{"formula": "Ba3Sr3Se2Te4", "sg": "C2", "xc": "optPBE-vdW", "volume [Å³ per atom]": 38.9}
{"formula": "Pt2AgGa", "sg": "P4/mmm", "xc": "TM", "density of states within about 0.2 eV of the Fermi level [states/eV per atom]": 0.231, "mean Fermi velocity [10⁵ m/s]": 10.47}
{"formula": "Zn6Te5S", "sg": "Cm", "case": "+1% biaxial strain in the (001) plane", "xc": "rVV10", "energy relative to the unstrained cell [meV/atom]": 1.559, "mean in-plane stress, positive in tension [GPa]": 0.886}
{"formula": "BaSrGa4", "sg": "F-43m", "xc": "DFT-HSE06", "bulk modulus [GPa]": 42}